When ScInN2 (space group R-3m) is calculated with GLLB-SC, the computed band gap is 3.24 eV.
We ran r²SCAN on K2CoP2O7 (space group #113) and found that its largest spin moment on one atom is 2.690 μB.
When Ta2Si4C3Ge3 (space group #156) is calculated with rev-vdW-DF2, the volume is 14.5 Å³/atom.
We ran PBEsol on tapiolite-(Mn) (manganese tantalate) and found that its density is 8.146 g/cm³, its mean distance to the nearest neighbour is 2.000 Å, its lattice constant a is 4.757 Å, its lattice constant c is 9.238 Å and its mean distance from the Mn site to its 6 nearest neighbours is 2.132 Å. In the lab, it shows a = 4.773, c = 9.31 Å (trirutile). In the lab, MnTa2O6 (columbite, Pbcn) shows a density of 8.02 g/cm³ (X-ray density).